Calculated properties

silicon carbodiimide nitride in Aea2, Ta_C by DD-RSH-CAM -> nearest-neighbour Ta–N distance, charge state -3 1.82 Å, off-centre displacement of the Ta atom at charge -3 1.26 Å, nearest-neighbour Ta–N distance, charge state -5 1.85 Å, off-centre displacement of the Ta atom at charge -5 1.51 Å